tetragonal CeUZn<sub>2</sub>Sb<sub>2</sub>O<sub>2</sub> (space group P4mm, tetragonal)
functional: r²SCAN
net spin moment: 0.50 μ_B/atom

hexagonal KBaBi (space group P6<sub>3</sub>/mmc, hexagonal)
functional: r²SCAN shifted to the HSE06 gap with spin–orbit coupling
long-wavelength limit of the optical refractive index n<sub>∞</sub>: 3.21
electronic contribution to the dielectric constant: 10.3
n(589 nm): 3.73
birefringence Δn at long wavelengths: 0.126
double refraction for 589 nm light: 0.350
absorption threshold for vertical transitions at α = 1 μm⁻¹: 0.83 eV

eta-Ta2N3 (space group Pnma)
functional: r²SCAN
volume-normalised absorption cross-section of a small spherical particle in water over 400–700 nm: 7.8 μm²/μm³
volume-normalised absorption cross-section of a small spherical particle in water over 700–1350 nm: 3.1 μm²/μm³

tetragonal Ba<sub>2</sub>AuZn<sub>4</sub>Al<sub>3</sub> (space group P-4m2, tetragonal)
functional: r²SCAN
real permittivity ε′ at 633 nm: -8.5
ε<sub>2</sub> at 633 nm: 20

orthorhombic CaLa<sub>3</sub>GaSi<sub>3</sub> (space group Pmm2, orthorhombic)
functional: r²SCAN
density of states at the Fermi energy: 0.47 per eV per atom

monoclinic NaCa<sub>2</sub>AtO<sub>6</sub> (space group P2<sub>1</sub>/c, monoclinic)
functional: HSE06
calculated minimum vertical gap between the valence and conduction bands: 3.24 eV
calculated SOC-corrected band gap: 3.19 eV
calculated minimum direct band gap with spin-orbit coupling: 3.29 eV

triclinic C<sub>26</sub>H<sub>26</sub>F<sub>6</sub>N<sub>8</sub>O<sub>6</sub>Si (space group P-1, triclinic)
functional: r²SCAN with spin–orbit coupling
valence-band spin splitting Δ<sub>v</sub>: 0.00 meV
linear-in-k valence-band spin-splitting parameter: 0.00 eV Å
SOC-induced conduction-band spin splitting: 0.00 meV
conduction band spin splitting parameter α<sub>c</sub>: 0.00 eV Å

monoclinic Rb<sub>2</sub>HgTeS (space group P2<sub>1</sub>/m, monoclinic)
functional: r²SCAN+rVV10 shifted to the HSE06 gap
calculated absorption threshold measured from the band-gap energy: 0.02 eV
absorption threshold for vertical transitions at α = 10 μm⁻¹: 2.33 eV
ideal solar cell efficiency for a 0.5 μm thick absorber with direct absorption only: 27.4 %

rhombohedral PbSnPoSe (space group R3m, rhombohedral)
functional: r²SCAN+rVV10
minimum Pb–Se interatomic distance: 3.01 Å
minimum Sn–Se interatomic distance: 3.11 Å
minimum Sn–Po interatomic distance: 3.15 Å

rhombohedral La<sub>3</sub>Ni<sub>7</sub>Ru<sub>2</sub> (space group R-3m, rhombohedral)
functional: r²SCAN
density of states at the Fermi energy: 0.52 per eV per atom

Rb3Tl3CdBr8 (space group R-3m)
functional: r²SCAN+rVV10
DOS-weighted average of E − E<sub>VBM</sub> over occupied Cd 4d states: -7.20 eV
per-atom electron population of the occupied Br(4p) states: 5.6
DOS-weighted average of E − E<sub>VBM</sub> over occupied Br 4p states: -1.35 eV

MoTbO4Cl (space group No. 12)
functional: r²SCAN
EFG V<sub>zz</sub> (Mo): 7.87 ×10²¹ V/m²
Mo quadrupolar asymmetry parameter η<sub>Q</sub>: 0.12
absolute value of eQV_zz/h at the molybdenum nucleus: 4.19 MHz
highest pure quadrupole resonance frequency of molybdenum: 1.25 MHz
EFG V<sub>zz</sub> (Cl): 3.81 ×10²¹ V/m²
Cl quadrupolar asymmetry parameter η<sub>Q</sub>: 0.44